Computed values

r2SCAN + spin-orbit coupling run on Zr2TiNi4Sb4 in I-42m finished: bandgap (r2SCAN, SOC included) = 0.63 eV
DFT (r2SCAN) run on Sc6AsTe3S2 in C2/m finished: reflectivity (450 nm) = 26 %, reflectivity (550 nm) = 33 %, reflectivity (633 nm) = 41 %, reflectivity (650 nm) = 42 %
DFT (r2SCAN) run on LaCu2GeSi in I4mm, #107 (remark: metallic, and in good metals electrons carry most of the heat) finished: electronic contribution to the thermal conductivity at room temperature (Wiedemann–Franz law) = 51 W/m-K, B/G = 1.64, longitudinal acoustic velocity = 5.30 km s⁻¹, transverse acoustic velocity = 3.07 km s⁻¹, average speed of sound = 3.41 km s⁻¹, Debye temp. = 391 K, minimum lattice thermal conductivity = 0.94 W/m-K
DFT (r2SCAN) run on AgCu4F8 in C2/m, #12 finished: calculated energy gap = 0.00 eV
r2SCAN+U run on TlCr3O8 in C2/m, #12 finished: per-atom electron population of the occupied Tl(6s) states = 1.9, occupied Tl 6s band center relative to the valence band maximum = -2.34 eV, per-atom electron population of the occupied Tl(6p) states = 0.4, occupied Tl 6p band center relative to the valence band maximum = -3.39 eV, per-atom electron population of the occupied Cr(3d) states = 3.9, occupied Cr 3d band center relative to the valence band maximum = -3.84 eV
DFT (r2SCAN) run on RbLiCuF6 in Imma finished: total magnetic moment per atom = 0.00 Bohr magnetons per atom
DFT (r2SCAN) run on Y3Ni3Zn in Cmcm, #63 finished: hyperbolic bandwidth = 0.00 eV, average interband dielectric loss factor ε″ over the 800–2500 nm band = 41
hybrid DFT (HSE06) run on Tl2CdBr3Cl in Immm, #71 finished: calculated energy gap = 3.17 eV